DFT results

PBEsol+D3(BJ) run on InN (indium nitride) (#216), Pb(In), 1/16 substitution (remark: doubtful: it includes the strain energy of another functional's geometry) finished: substitution energy = 1.64 eV
PBE+D4 run on Ga2PSb (R3m), (11-20) surface, 6.2 Å film finished: ionization energy = 4.90 eV
PBE run on ZrTiN₂ (zirconium titanium nitride) (#166), (112̄0) surface plane, film thickness 7.8 Å finished: mean nearest-neighbour distance = 2.093 angstrom, film thickness measured between the outermost atomic centers = 6.355 angstrom, min. internuclear distance = 1.965 angstrom
r2SCAN run on AuCuSb (Pmm2) finished: density of states within about 0.4 eV of the Fermi energy = 0.313 states/eV per atom
PBEsol+U run on tetragonal spinel manganese(II,III) oxide (remark: not the ground state) finished: largest local magnetic moment (spin contribution) = 4.563 μ_B; vs experiment: ordered moment 3.64 μB (hausmannite, for Mn, 4.7 K, octahedral B site)
PET-OMat-S (machine-learned potential) run on In3GaP4 (Amm2), As substituting for P (next to 2 Ga and 2 In), under +2.25% of biaxial strain in the (001) plane, 1 in 16 finished: substitution energy = -0.03 eV
SevenNet-l3i5 (machine-learned potential) run on HfZrTi₂Si₈ (hafnium zirconium titanium silicide) (#8) finished: G_VRH = 75.19 GPa, E_VRH = 192.8 GPa, Γ-point frequency of the computational cell's topmost phonon branch = 409.6 cm-1, formation energy referenced to the Amm2 phases of ZrTiSi₄ and HfTiSi₄ = 0.447 meV per atom
PBE run on LaMnSi2 (Cmcm), (001) surface, 8.1 Å film finished: E_surf = 1.35 J/m²
PET-MAD-S 1.6 (machine-learned potential) run on Sb4 Se3 Te3 (#2), Vac(Te)× (6-fold site), pure-element reservoirs, 30-atom supercell (remark: doubtful: it includes the strain energy of another functional's geometry) finished: E_f = 1.13 eV
PET-OMAD-S (machine-learned potential) run on As1 Ga1 In3 N3 (#8) finished: cell volume per atom = 17.1 Å^3/atom
LDA+U run on Sr2HfTiO6 (I4/m) (remark: doubtful: it includes the strain energy of another functional's geometry) finished: formation energy referenced to the I4/mcm phases of SrHfO₃ and SrTiO₃ = 4.860 meV per atom
r2SCAN run on C2 Hf1 Si1 (#186), with +0.8% equibiaxial strain parallel to (0001) in the ordered crystal's frame finished: calculated width of the largest electronic gap close to E_F = 1.463 eV, calculated energy gap between occupied and unoccupied states = 1.463 eV